Calculated properties

[r2SCAN+rVV10] orthorhombic WMoS4 (#35): effective hole mass for density of states calculations = 0.77 m₀, effective density of states in the valence band at 300 K = 1.7e+19 per cm³, E(VB) − E(VB−1) = 1.05 eV